BaNbF7 (P21/m) by r2SCAN meta-GGA → electron density of states mass 19 m_e, effective density of conduction states at 300 K 2.1e+21 per cm³, distance to the next conduction band 0.00 eV, hole mass 8.9 m_e, hole density of states mass 8.0 m_e, effective density of valence states at 300 K 5.6e+20 per cm³
InMoO4 (C2/c) by r²SCAN+U → electron density of states mass 6.8 m_e, effective density of conduction states at 300 K 4.5e+20 per cm³, distance to the next conduction band of its spin 0.14 eV, hole mass 4.0 m_e, hole density of states mass 7.3 m_e, effective density of valence states at 300 K 4.9e+20 per cm³